First-principles data

Formula	System	Method	Remark	Result
isolated slab with 6 metal-atom layers built from bulk ferroelectric Pca21 HfO2 in the (100) orientation	polar axis c, 1×2 cell, bare, doped with 1 Al for Hf and 1 F for O per 51 Å² cell, dopants in the outermost cation layer	r2SCAN+rVV10	not checked against measurements	solution energy per aluminum atom, corundum and HF in, monoclinic HfO2 and H2O out -1.640 eV per Al; Δ(E_vac,near − E_vac,far) on doping (faces near to and far from the dopants) 0.76 eV
free-standing β-Ga2O3 (100) slab (C2/m phase) with 6 cation layers	indexed on a 12.2 × 3.0 × 5.8 Å cell, 2×1 cell, bare, doped with 1 Al for Ga per 35 Å² cell, dopants in the second cation layer	PBEsol on r2SCAN+rVV10 geometries	not checked against measurements	solution energy (taking up corundum and giving off β-Ga2O3) 0.179 eV per Al; Δ(E_vac,near − E_vac,far) on doping (faces near to and far from the dopants) 0.00 eV